Computed values

With PBEsol (partly with r2SCAN force constants) + T-matrix and Boltzmann transport, we obtain for W on Si's site in 4H-SiC (P63mc) (4H polytype, quasi-cubic (k) Si site, charge +1, 1 unpaired electron, no free-carrier scattering, 1e20 defects/cm³) (remark: the same calculation in r2SCAN missed its lab check on dopants that give free carriers; the defect's scattering is probably a little low; leaves out scattering by the defect's spin or reorientation; rough, as its electronic state depends on the k-points; the force constants are rough; sensitive to a small gap between the defect's levels) a lattice thermal conductivity at 300 K (perpendicular to c) of 95.7 W/(m K) and a lattice thermal conductivity at 300 K (along c) of 83.7 W/(m K).